With rSCAN, we obtain for the (110) face of VAu₄ intermetallic in #87 (9.2 Å film) a net spin moment of 0.54 μB/atom.